DFT results

ferroelectric orthorhombic HfO₂, lanthanum replacing hafnium (La_{Hf}), charge 0, spin 1/2, about C1 symmetry, nucleus: Hf with 7 O at 2.02 to 2.25 Å, 2.1 Å from the atom with the most spin, mean of 2 alike / HSE06 (remark: a lower, rearranged state exists; the electron may be partly the host's own; the isotropic part lacks core polarization) / isotropic component of the ¹⁷⁷Hf hyperfine tensor -24.7 MHz / dipolar ¹⁷⁷Hf hyperfine coupling constant T (A∥ = a_iso + 2T) -0.96 MHz